Simulation summary

| Compound | Space group | Case | Functional | Direction-averaged surface stress (tensile positive) [N/m] |
|---|---|---|---|---|
| Bi6VO12 | R-3 | (01-12) surface, ending in Bi over O | r²SCAN | -0.7 |
| (0001) MgBa$_{2}$H$_{6}$ surface | No. 164 | terminated by Ba over 3 H | r²SCAN | 0.3 |
| (001) AlNi$_{2}$La$_{2}$ surface | No. 15 | terminated by half a layer of Al over La | r²SCAN | 1.0 |
| MgAl2 | I41/amd | (001) surface, ending in MgAl over 2 Al | r²SCAN | 1.8 |
| (11$\bar{2}$0) Mo$_{6}$CaS$_{8}$ surface | No. 148 | terminated by S over S | r²SCAN | 0.9 |
| (20$\bar{1}$) B-type scandia surface | No. 12 | terminated by O over O and 2 Sc | r²SCAN | 3.8 |
| LaFe2Ge2 | I4/mmm | (101) surface, ending in half a plane of La over Fe | r²SCAN | 0.4 |
| (10$\bar{1}$0) Pd$_{5}$Mn surface | No. 189 | terminated by 2 Pd over MnPd | r²SCAN | 1.7 |
| ZrCu2Zn | Fm-3m | (110) surface, ending in ZrCu2Zn over ZrCu2Zn | r²SCAN | 2.0 |
| Y$_{2}$S$_{3}$ (yttrium(III) sulfide) | No. 62 | (001) surface plane, terminated by Y over S | r²SCAN | -1.2 |
| Rh2NdP2 | P4/nmm | (100) surface plane, terminated by Rh2NdP2 over Rh2NdP2 | r²SCAN | 2.6 |
| (110) CrRbI$_{3}$ surface | No. 15 | terminated by RbI over Rb | r2SCAN+U+rVV10 | 0.0 |
| La2NCl3 | Ibam | (011) surface, ending in La over Cl | r²SCAN | -0.1 |
| (012) Au$_{2}$BaP$_{4}$ surface | No. 70 | terminated by Au over P | r²SCAN | 0.6 |
| (101) ZnRh$_{3}$W$_{2}$ surface | No. 123 | terminated by WRh over RhZn | r²SCAN | 2.9 |
| (010) In$_{2}$Sr$_{3}$Ge surface | No. 63 | terminated by Sr over 2 Sr | r²SCAN | 0.7 |
| (100) Rh$_{2}$Zr$_{6}$N surface | No. 12 | terminated by Rh over 2 Zr | r²SCAN | 1.0 |
| (001) SnIrY surface | No. 62 | terminated by Y over Ir | r²SCAN | 1.5 |
| MoB$_{3}$ (molybdenum triboride) | No. 166 | (0001) surface plane, terminated by half a layer of Mo over 3 B | r²SCAN | -0.3 |
| (010) Ge$_{4}$Te$_{3}$S surface | No. 13 | terminated by Te over Ge$_{2}$S | r2SCAN+rVV10 | 0.4 |
| SrPt2Al2 | I4/mmm | (103) surface, ending in Al over Pt | r²SCAN | 0.7 |
| (110) rock-salt calcium telluride surface | No. 225 | terminated by half a layer of CaTe over CaTe | r2SCAN+rVV10 | 0.4 |
| (110) BeAg$_{2}$GeS$_{4}$ surface | No. 82 | terminated by half a layer of AgBe over S | r²SCAN | -0.1 |
| (11$\bar{2}$0) Zn$_{2}$BaF$_{6}$ surface | No. 162 | terminated by 2 F over F | r²SCAN | 0.4 |